{"formula": "WB4", "sg": "Immm", "case": "biaxial ε∥ = -1.5%, (001) plane", "xc": "GGA-PBE", "density of electronic states g(E) within roughly 0.2 eV on either side of the Fermi level [states/eV per atom]": 0.089}
{"formula": "ordered Mg0.375Zn0.625S", "sg": "Pm", "case": "biaxial ε∥ = +2%, (100) plane", "xc": "HSE06@PBE", "calculated electronic band gap [eV]": 3.33}